DFT results

IrCoNi2Si8 (R-3m), at 6 GPa | MACE-MPA-0 (machine-learned potential) | volume: 13.4 Å³ per atom